formula  symmetry  case  theory  remark  result
CsO  Immm, orthorhombic  -  PBE+D3(BJ)  -  hole effective mass (harmonic mean over directions) 1.686 m_e
Cd3SSeTe (010)  Cm, monoclinic  thickness t = 6.5 Å  HSE06@PBE  -  electron affinity 3.7 eV
ordered Ca0.25Sr0.75 (111)  Pm-3m, cubic  thickness t = 3.4 Å  DFT (PBE)  -  E_vac − E_F 2.7 eV
Pd2Pt4Ge3  Amm2  -  PET-MAD-S 1.6 (machine-learned potential)  without LO-TO splitting  top zone-centre optical mode 251 cm⁻¹
TiNbAlC  P-3m1  neutral Al interstitial, 32-atom cell, from the pure elements  DFT-LDA  -  formation energy E_f 1.8 eV
HfN4Nb2Ta  P3m1, trigonal  S substituting for N (S(N)) (next to 3 Hf and 3 Nb), substitution level 1/16  DFT (PBEsol)  -  average DOS within approximately ±0.4 eV of the Fermi level 0.258 states/eV per atom
C2Hf2N3Ti3  R3m, rhombohedral  Cl substituting for N (Cl(N)) (site 1 of 3), 11.1% Cl doping  DFT (PBEsol)  -  unit-cell parameter a 3.143 Å; c-axis length 38.16 Å; mean dopant–neighbour distance over the 6 closest atoms 2.454 Å; ΔV_atom/V_atom 4.012 %
HfSSe3Ta  Cm, monoclinic  -  PBE+D3(BJ)  -  unit-cell parameter a 13.53 Å; lattice parameter b 3.534 Å; c-axis length 6.144 Å; volumetric mass density 7.975 g/cc; ⟨d_NN⟩ 2.547 Å; angle between the a and c axes of the conventional cell 117.0 °